Computed values

Task: estimate the a collision-limit estimate on ωB97M(2)//PBE0-D3(BJ) result for the gas-phase reaction Ni(CO)3(NCMe) → Ni(CO)2(NCMe) + CO (NCMe: acetonitrile) (remark: not checked against measurements).
Answer: upper bound on log10(k∞/s⁻¹) at 200 °C 3.2, upper bound on log10(k∞/s⁻¹) at 300 °C 5.8 and upper bound on log10(k∞/s⁻¹) at 400 °C 7.7